DFT results

According to HSE06-D3(BJ)//r2SCAN+rVV10 with a ωB97M-V cluster correction, the etch step (*O)2(*S)SiF + HF(g) + HF(g) → (*O)2SiF2 + *SH + HF(g) (HF breaking the Si-S back bond, with a second HF as the proton's relay; S in place of one of the site's O neighbours) on α-cristobalite SiO2(101) surface with 4.9 single silanols/nm² (supercell cross-section 1.63 nm²) (remark: not checked against measurements) has a co-adsorption energy of both molecules before reaction (negative if bound) of -1.08 eV, a reaction energy (from the separated reactants to the separated products) of -0.11 eV, a reaction energy (from the separated reactants to the adsorbed products, before desorption) of -0.33 eV and a desorption energy of the gaseous product of 0.22 eV.